A random atom in amorphous InGaZnO4 with a low mass density of 4.75 g cm⁻³ (in the absence of defects) was studied in HSE06 ΔSCF on r²SCAN geometries (remark: not checked against measurements; a learned potential made the glass), where its core-level O 1s binding-energy shift (relative to its element's mean in the defect-free film, mean over the 4 sites where it's bonded to 1 In, 1 Ga and 2 Zn) equals 0.16 eV, its core-level O 1s binding-energy shift (relative to its element's mean in the defect-free film, mean over the 4 sites where it's bonded to 1 In and 2 Zn) equals -0.45 eV, its core-level Zn 2p binding-energy shift (relative to its element's mean in the defect-free film, mean over 16 sites) equals 0.00 eV, its core-level Zn 2p binding-energy shift (relative to its element's mean in the defect-free film, lowest of 16 sites) equals -0.65 eV, its core-level Zn 2p binding-energy shift (relative to its element's mean in the defect-free film, highest of 16 sites) equals 0.78 eV and its scatter (1σ) of the core-level Zn 2p binding-energy shift (over 16 sites) equals 0.44 eV.